Computed values

BAlN2 (Pmc21) was studied in HSE06@PBE, where its calculated band gap E_g equals 5.47 eV.

Within r2SCAN, trigonal GaBPSb (P3m1) is found to have a conduction-band effective mass of 0.30 m₀.

Within PBE, tetragonal TiNb2Ru3 (P4/mmm) is found to have a volume per atom of 15.5 A^3/atom.

Within WC, Ta3NbRu4Sb4 (P-43m) (remark: doubtful: it includes the strain energy of another functional's geometry) is found to have a ΔE_mix vs. F-43m TaRuSb and F-43m NbRuSb of -1.087 meV per atom.

zircon-type YAsO4 (I4_1/amd) was studied in PET-OMAD-S (machine-learned potential), where its c44 equals 60.76 GPa, its ν_H equals 0.313, its longitudinal wave velocity of the polycrystalline aggregate equals 6.605 km s⁻¹, its transverse sound velocity v_t of the polycrystalline aggregate equals 3.445 km s⁻¹ and its Θ_D (elastic) equals 485.6 K.

Within SevenNet-0 (machine-learned potential), orthorhombic VW2MoC4 (Pmm2) is found to have a volume per atom of 10.2 A^3/atom.

LiPd (P-6m2) was studied in PBEsol (remark: doubtful), where its phonon-induced electrical resistivity parallel to the basal plane at room temperature equals 2.760 μΩ·cm and its EPC constant λ equals 0.144.

Within PBEsol, D022 TiAl3 is found to have a volume per atom of 15.6 A^3/atom.

Within LDA, hexagonal IrCuAl2 (P-6m2) is found to have a formation enthalpy of -0.36 eV per atom.

Within r2SCAN, B2 MgAg (Pm-3m) is found to have a density of states N(E) averaged over approximately E_F ± 0.2 eV of 0.261 states/eV per atom and a Fermi-surface average of v_F of 13.36 10⁵ m/s.

Within PBEsol, zinc-blende BeSe (F-43m) is found to have a modulus of rigidity (Hill average) of 53.80 GPa, a VRH Young's modulus of 131.8 GPa, a c11 of 131.6 GPa, a c12 of 54.29 GPa and a c44 of 67.12 GPa.

AgScO2 (P63/mmc) (on the lattice of AgGaO2) was studied in PBEsol, where its hole effective mass (harmonic mean over directions) equals 0.755 m₀.